First-principles data

Au5Sn2Sb2 (space group C2/m, no. 12)
functional: DFT (PBEsol)
density of states within about 0.4 eV of the Fermi energy: 0.379 states/eV per atom

WPd12In3 (space group P4/mmm, no. 123), neutral vacancy on the Pd sublattice (V_{Pd}) (site 5 of 5), 32-atom supercell
functional: r2SCAN meta-GGA
density of states within about 0.4 eV of the Fermi energy: 0.448 states/eV per atom

Sr2AgGeSi2 (space group Fmmm, no. 69), substitutional Ga impurity at the Si site (Ga_{Si}), 1/8 substitution
functional: vdW-DF3-opt1
density of states within about 0.4 eV of the Fermi energy: 0.288 states/eV per atom

TiW2Mn (space group F-43m), Fe substituting for Mn, 1 in 8
functional: HSE06 hybrid DFT
density of states within about 0.4 eV of the Fermi energy: 0.628 states/eV per atom

Ru5Co7 (space group P-6m2)
functional: DFT-LDA
remark: doubtful
density of states within about 0.4 eV of the Fermi energy: 1.175 states/eV per atom
spin polarization near E_F: -14.40 %
highest spin magnetic moment among all atomic sites: 1.586 μB

ScGaAl (space group P-6m2, no. 187), substitutional Hf impurity at the Sc site (Hf_{Sc}), 1/12 substitution
functional: r2SCAN meta-GGA
density of states within about 0.4 eV of the Fermi energy: 0.336 states/eV per atom

PdAu2In (space group P4/mmm, no. 123), neutral vacancy on the Pd sublattice (V_{Pd}), 32-atom supercell
functional: MVS
density of states within about 0.4 eV of the Fermi energy: 0.360 states/eV per atom

Ti8MnCu3 (space group P4/mmm), Ni substituting for Cu (site 1 of 2), 1 in 12
functional: r2SCAN meta-GGA
density of states within about 0.4 eV of the Fermi energy: 0.946 states/eV per atom

ScMnRh2 (space group P4/mmm)
functional: r2SCAN meta-GGA
density of states within about 0.4 eV of the Fermi energy: 0.454 states/eV per atom
spin polarization near E_F: 29.22 %
highest spin magnetic moment among all atomic sites: 4.035 μB

Pd5Ag2Te (space group I4mm, no. 107)
functional: HSE06 hybrid DFT
density of states within about 0.4 eV of the Fermi energy: 0.298 states/eV per atom

La2CuO4 (space group Cmce, no. 64)
functional: HSE06 hybrid DFT
density of states within about 0.4 eV of the Fermi energy: 0.107 states/eV per atom

Pd3AuBi6Sb2 (space group R-3, no. 148), substitutional Hg impurity at the Au site (Hg_{Au}), 1/4 substitution
functional: MS-B86bl
density of states within about 0.4 eV of the Fermi energy: 0.443 states/eV per atom